1. freestanding HfO2 membrane with (101) faces and 8 cation layers, derived from the polar oIII polymorph (Pca2_1), c as the polar axis, uptake of 5 H2O per surface in a 36 Å² cell: r²SCAN+rVV10 (remark: not checked against measurements) average Bader charge of H2O coordinated to 1 cation on the positively polarized surface -0.01 e